Computed values

monoclinic Ga2O3, Sn atom occupying a Ga lattice site paired with a Sn atom occupying a Ga lattice site (Sn_{Ga}–Sn_{Ga})
functional: HSE06
pair binding energy for Fermi level at the host's own trapped hole's level (positive means attraction): -0.49 eV
pair binding energy for Fermi level in the middle of the gap (positive means attraction): -0.49 eV
pair binding energy for Fermi level at the conduction band minimum (positive means attraction): -0.49 eV
pair binding energy for neutral pair from neutral constituents (positive means attraction): -0.49 eV

corundum (Al2O3), O self-interstitial paired with a Si atom occupying an Al lattice site (O_{i}–Si_{Al})
functional: HSE06
pair binding energy for Fermi level in the middle of the gap (positive means attraction): 0.56 eV
pair binding energy for neutral pair from neutral constituents (positive means attraction): 3.59 eV

m-HfO2, Si atom occupying a Hf lattice site paired with a Lu atom occupying a Hf lattice site (Si_{Hf}–Lu_{Hf})
functional: r2SCAN
remark: some electrons of Lu_Hf–Si_Hf(-3) may be the host's own; some electrons of Si_Hf(-2) may be the host's own
pair binding energy for Lu_{Hf} (q = -1) + Si_{Hf} (q = -2) → (Lu_{Hf}–Si_{Hf}) (q = -3) (positive means attraction): -0.17 eV

monoclinic ZrO2 [P21/c, #14], Ga atom occupying a Zr lattice site paired with a C atom occupying an O lattice site (Ga_{Zr}–C_{O})
functional: HSE06
remark: the host may rearrange around C_O–Ga_Zr(+5); C_O–Ga_Zr(+5) may not be converged; C_O(+6) may not be converged
pair binding energy for C_{O} (q = +6) + Ga_{Zr} (q = -1) → (C_{O}–Ga_{Zr}) (q = +5) (positive means attraction): 2.53 eV